DFT results

8H-SiC (space group P6_3mc), +3% uniaxial strain along [0001]; GFN1-xTB (tight binding); calculated lowest direct bandgap: 2.809 eV; vs experimental value: unstrained SiC (cubic, F-43m): smallest direct gap 6.0 eV (300 K)
Rb3BAs2 (space group C2/c), at 4.5 GPa; GW (G0W0 from PBEsol); calculated lowest direct bandgap: 2.947 eV